Calculated properties

With r²SCAN, we obtain for MoRuIrO6 (space group P3m1) a ΔEf of -1.14 eV atom⁻¹. With rVV10, we obtain for HfTiNbTe6 (space group Cm) a ΔEf of -0.56 eV atom⁻¹. With LDA, we obtain for TiNbVIr (space group F-43m) (remark: doubtful: it includes the strain energy of another functional's geometry) a ΔEf of -0.45 eV atom⁻¹. Calculations on DyRh2Si2 (space group I4/mmm) with PET-OMat-S (machine-learned potential) yield a ΔEf of -1.12 eV atom⁻¹. With r2SCAN+rVV10, we obtain for SrPb2F6 (space group Immm) a ΔEf of -3.15 eV atom⁻¹. Calculations on Ta2Ru5Co (space group P4/mmm) with SevenNet-l3i5 (machine-learned potential) yield a ΔEf of -0.22 eV atom⁻¹. With BEEF-vdW, we obtain for Ni2Co3Cu3Al8 (space group Amm2) (remark: doubtful: it includes the strain energy of another functional's geometry) a ΔEf of -0.45 eV atom⁻¹. Calculations on Ba3FeTaNbO9 (space group P3m1) with HSE yield a ΔEf of -2.90 eV atom⁻¹. Calculations on Ta5S8 (space group C2/m) with AM05 (remark: doubtful: it includes the strain energy of another functional's geometry) yield a ΔEf of -1.05 eV atom⁻¹. Calculations on Ag4Cu (space group I4/m) with HSE (remark: doubtful: it includes the strain energy of another functional's geometry) yield a ΔEf of 0.05 eV atom⁻¹. Calculations on BiAl2BO6 (space group C2) with LDA (remark: doubtful: it includes the strain energy of another functional's geometry) yield a ΔEf of -2.62 eV atom⁻¹. Calculations on Y2Pt3Cu (space group P63/mmc) with optB88-vdW (remark: doubtful: it includes the strain energy of another functional's geometry) yield a ΔEf of -1.02 eV atom⁻¹. Calculations on ordered Hf0.5Zr0.5S1.25Te0.75 (space group Pm) with HSE06+D3(BJ) (remark: doubtful: it includes the strain energy of another functional's geometry) yield a ΔEf of -1.52 eV atom⁻¹. Calculations on Fe3PtNi2 (space group P4/mmm) with r²SCAN yield a ΔEf of -0.15 eV atom⁻¹. Calculations on Sc2NO (space group C2/c) with WC (remark: doubtful: it includes the strain energy of another functional's geometry) yield a ΔEf of -2.88 eV atom⁻¹. Calculations on Ca2Pd3Sb (space group P63/mmc) with PET-OMat-S (machine-learned potential) yield a ΔEf of -0.79 eV atom⁻¹. With rVV10, we obtain for CoNiPt2Se8 (space group P1) a ΔEf of -0.31 eV atom⁻¹. With HSE, we obtain for Ag2Cu3 (space group R-3m) (remark: doubtful: it includes the strain energy of another functional's geometry) a ΔEf of 0.10 eV atom⁻¹. Calculations on CsAu2As (space group Cmcm) with MACE-MPA-0+D3(BJ) (machine-learned potential) yield a ΔEf of -0.24 eV atom⁻¹. Calculations on AgNi2GaF8 (space group Cmmm) with r2SCAN+rVV10 (remark: doubtful: it includes the strain energy of another functional's geometry) yield a ΔEf of -2.23 eV atom⁻¹. Calculations on PtNiCu2Al6 (space group Cm) with MS0 (remark: doubtful: it includes the strain energy of another functional's geometry) yield a ΔEf of -0.59 eV atom⁻¹. Calculations on Sc4Rh5In (space group P4/mmm) with GGA-PBEsol yield a ΔEf of -0.91 eV atom⁻¹. Calculations on Ca6NiAs2 (space group P-62m) with HSE (remark: doubtful: it includes the strain energy of another functional's geometry) yield a ΔEf of -0.66 eV atom⁻¹. Calculations on Ba2AuP (space group R-3m) with r²SCAN yield a ΔEf of -1.05 eV atom⁻¹. Calculations on K2CdSnS4 (space group I-42m) with r2SCAN+D3(BJ) yield a ΔEf of -1.12 eV atom⁻¹. Calculations on Sc3Mn2IrGe3 (space group Amm2) with TPSS (remark: doubtful: it includes the strain energy of another functional's geometry) yield a ΔEf of -0.72 eV atom⁻¹. Calculations on ScIn2GaAl3N7 (space group Cm) with MS0 (remark: doubtful: it includes the strain energy of another functional's geometry) yield a ΔEf of -0.90 eV atom⁻¹. Calculations on Y2IrGe (space group P21/m) with optB88-vdW (remark: doubtful: it includes the strain energy of another functional's geometry) yield a ΔEf of -0.90 eV atom⁻¹. With mBEEF, we obtain for ordered Sn0.25Ge0.75Te (space group Amm2) (remark: doubtful: it includes the strain energy of another functional's geometry) a ΔEf of 0.02 eV atom⁻¹. Calculations on Sc6AgTe2 (space group P-62m) with PET-OMat-S (machine-learned potential) yield a ΔEf of -0.59 eV atom⁻¹. With PET-OMat-S (machine-learned potential), we obtain for Pb4SnS2Se3 (space group Cm) a ΔEf of -0.53 eV atom⁻¹. With r2SCAN+rVV10, we obtain for SrRuFeO6 (space group P312) a ΔEf of -1.72 eV atom⁻¹.